{"formula": "GaAs", "sg": "No. 216", "case": "Ga-site As in the core of the 90° Ga-core Shockley partial, Burgers vector 1/6⟨112⟩, line along ⟨110⟩, glide plane (111), core structure: glide set, with the double-period reconstruction, one defect per 16.0 Å of line", "xc": "HSE06 on r2SCAN geometries", "remark": "not checked against measurements; includes the potential of a charged line, which depends on the cell", "(+2/+1) transition level above the bulk valence band maximum for the defect at the dislocation core [eV]": 0.86}